the reaction CH3NC(CH3)NCH* → CH3NC(CH3)NC* + H* on Ni(111)
functional: harmonic transition-state theory on r²SCAN+rVV10//rev-vdW-DF2
remark: the same calculation in rev-vdW-DF2 missed its lab check on barriers
log10 of the forward rate constant in s⁻¹ (200 °C): 7.6
log10 of the forward rate constant in s⁻¹ (300 °C): 8.6
log10 of the forward rate constant in s⁻¹ (400 °C): 9.3
log10 of the backward rate constant in s⁻¹ (300 °C, per site at unit coverages): 5.9